DFT results

Task: estimate the transition-state theory with Eckart tunneling on ωB97M-V//ωB97X-D3(BJ) result for the gas-phase proton-transfer reaction GeCl₂F₂ + HF → GeClF₃ + HCl (remark: this method missed its lab check on rates).
Answer: common logarithm of the limiting high-pressure reaction probability per collision at 100 °C -17.1, common logarithm of the limiting high-pressure reaction probability per collision at 200 °C -14.4, common logarithm of the limiting high-pressure reaction probability per collision at 300 °C -12.5 and common logarithm of the limiting high-pressure reaction probability per collision at 400 °C -11.3

Task: estimate the rev-vdW-DF2 result for the HCHO* → CH₂* + O* reaction on toluene-precovered (1.1 toluene/nm²) Mo(110) (1.75 nm² surface supercell) (remark: this method missed its lab check on clean surfaces' barriers; the clean surface's cell may differ in width).
Answer: transition-state energy relative to that on the clean surface, both referenced to the gas phase -0.02 eV

Q: What does HSE06 ΔSCF on r2SCAN+rVV10 geometries give for an N atom (bonded to 2 C and Ta; one of 4 alike) of intact adsorbed Ta(NMe2)5 on bare GaAs(110) (coverage 0.74 per nm²) (remark: its lab check passed, but had no case like this)?
A: The N 1s core-level binding energy (CLBE, from the surface's pre-adsorption vacuum level, aligned to one measured peak) is 402.85 eV.

Q: What does ωB97M-V/SMD//B3LYP-D4 with no outer waters give for the aqueous conversion of [WO(C2HO4)(C2O4)2(H2O)]⁻ (pentagonal bipyramidal, singlet, ligand bound by 5 carboxyl O, protonated at carboxyl O) to [WO(C2HO4)(C2O4)2]⁻ (pentagonal bipyramidal, singlet, ligand bound by 6 carboxyl O, protonated at carboxyl O) (balanced by liquid water; ligand, in any protonation state: oxalate) (remark: not checked against measurements)?
A: The standard Gibbs energy change (ΔG°, 25 °C) is -3.0 kJ/mol.

Q: What does HSE06 ΔSCF on r2SCAN+rVV10 geometries give for a Hf atom (in C4H12HfN2; bonded to 2 N, and to 3 O of the surface) of the adsorbed product of the step Hf(NMe2)3* → Hf(NMe2)2* + NMe2* (earlier: Hf(NMe2)4 dissociates at its bond to NMe2) on clean m-ZrO₂(-111) (0.75 nm⁻² coverage) (remark: not checked against measurements; the product may have lower forms; less sure for a transition metal in a compound)?
A: The Hf 4f7/2 CLS (reference: Hf bonded to 4 N in gas-phase TDMAHf) is 1.62 eV.

Task: estimate the DFT (PBEsol) result for the band of the Si-O stretch of O bonded to Hf and Si (mixed with the Hf-O stretch of O bonded to Hf and Si; one mode per cell) at the reacting site before the step Hf-O-H* + AlMe3 → Hf-O-AlMe2* + CH4 (earlier: HfCl4 binds at O-H and loses Cl as HCl, then H2O replaces the grafted group's Cl with OH, releasing HCl (three times)) on α-cristobalite SiO2(101) with 4.9 single silanols per nm² (1.6 nm² cell) (remark: such values missed their lab check in r2SCAN+rVV10).
Answer: harmonic frequency 1036 cm-1

Task: estimate the RPBE on rescaled r2SCAN geometries result for a free-standing (010) slab, 1.16 nm thick, of Cu₃Al (Pmmn, #59) (9 atomic planes, both surfaces terminated by mixed Al-Cu layers, setting with b longer than a) (remark: this method missed its lab check on elements' work functions).
Answer: work function 4.14 eV

Q: What does r2SCAN-D4//ωB97X-D3(BJ) give for the gas-phase ion-pair formation e⁻ + ScH(tBu)2 → Sc(tBu)2⁺ (rearranged) + H⁻ + e⁻ (remark: not checked against measurements)?
A: The thermodynamic threshold (T = 0 K) is 7.22 eV.

Task: estimate the r2SCAN+rVV10 result for a surface Si atom (bonded to 3 Si, and to Ti of the adsorbate; 0.2 Å below the adsorbate-free surface's top heavy atom) beside the adsorbed product of the step Ti(NMe2)4 → Ti(NMe2)3* + NMe2* on bare Si(100), with buckled dimers (p(2×2)) (coverage 0.85 per nm²) (remark: the product may have lower forms).
Answer: shortest Si–Si bond length 2.37 Å, d_max(Si–Si) 2.40 Å and substrate–adsorbate bond distance d(Si–Ti) 2.57 Å

Task: estimate the rev-vdW-DF2 with spin-orbit coupling result for a 6-layer stack of BN in Ab Bc Ca Ab Ca Bc stacking (sites lettered from the bottom, anions in capitals) (remark: not checked against measurements).
Answer: VBM at K relative to the vacuum level above -5.897 eV, wavefunction weight on layer 1 from the bottom at the valence band edge E_v 100 %, wavefunction weight on layer 2 from the bottom at the valence band edge E_v 0.00 %, wavefunction weight on layer 3 from the bottom at the valence band edge E_v 0.00 %, wavefunction weight on layer 4 from the bottom at the valence band edge E_v 0.00 % and wavefunction weight on layer 5 from the bottom at the valence band edge E_v 0.00 %

Q: What does r2SCAN meta-GGA give for the F-F pair (Fᵢ–Fᵢ) in IGZO (P2/m, #10) (ordered cations, spin moment of 0 μB in the 0 charge state and 1 μB in the -1 charge state, with the 0 state in a metastable geometry) (remark: it has rearranged away from the named sites; one charge is never the lowest (negative U); this method missed its lab check)?
A: The (0/-) thermodynamic transition level above the valence band edge is 0.21 eV and the (0/-) thermodynamic transition level below the conduction band edge is 1.58 eV.

Q: What does PBEsol on HSE06 geometries give for As on N's site next to F on N's site in wurtzite GaN (P63mc) (charge +1, spin 1/2, about C1 symmetry, nucleus: As with 4 Ga at 2.27 to 2.31 Å, part of the defect, 2.28 Å from the atom with the most spin) (remark: this charge is never the stable one)?
A: The quadrupole coupling constant e²qQ/h of ⁷⁵As is 40.8 MHz and the atomic spin population (Voronoi partitioning) is 0.030 electrons.

Task: estimate the r2SCAN on HSE06 geometries result for the Ca-Zr pair (Ca_Al–Zr_Al) in aluminum nitride (charge +1, spin 1/2, about C1 symmetry, nucleus: Al with 4 N at 1.85 to 1.90 Å, 1.9 Å from the atom with the most spin, the lower in isotropic coupling's size of 2 such).
Answer: ²⁷Al quadrupolar coupling constant 5.24 MHz and atomic spin population (Voronoi partitioning) -0.006 electrons

Task: estimate the r2SCAN meta-GGA result for an O atom (bonded to 1 Ga and 3 Zn; 2.11 Å from the defect) at interstitial H (charge -1; as a hydroxyl; nearest metals Zn at 2.3 Å, Zn at 2.3 Å, Zn at 2.4 Å, Zn at 2.4 Å and Zn at 2.5 Å) in amorphous Ga-Zn oxide (Ga:Zn = 1:5) (remark: such values missed their lab check; a learned potential made the glass; it may ionize in a larger cell; metals trap two of the electrons, and in HSE06 such forms are almost never as stable as charge +1; includes a lasting rearrangement of the glass; the sign means little, as η is near 1).
Answer: ¹⁷O quadrupole coupling constant (C_Q) -2.71 MHz and EFG tensor asymmetry 0.92

Task: estimate the r2SCAN meta-GGA result for a Cu substitutional on Al (Cu_Al) in Ga₃AlP₄ (P-43m, #215) (alloy with ordered site occupancies).
Answer: d_NN(Cu–P) at q = +1 2.30 Å, off-center displacement of Cu (charge state +1) 0.01 Å, d_NN(Cu–P) at q = -1 2.29 Å, off-center displacement of Cu (charge state -1) 0.02 Å, d_NN(Cu–P) at q = -2 2.27 Å and off-center displacement of Cu (charge state -2) 0.01 Å

Task: estimate the r2SCAN on r2SCAN+rVV10 geometries result for an F atom (in F4Mo; bonded to Mo, and to Al of the surface; one of 3 alike) of reacted MoF6 (split into F4Mo (on Al) and 2 × F (on Al)) on Al(111) (clean surface) (0.91 nm⁻² coverage) (remark: other products may be lower).
Answer: ground-state partial charge on F from Bader analysis -0.84 e, atoms-in-molecules (AIM) charge on F with the core vacancy present and its charge counted -0.10 e, adsorbate Bader electron gain in the core-hole state (overstates charge transfer) 0.58 and spread of the F 1s initial-state shifts across like atoms (highest minus lowest) 0.11 eV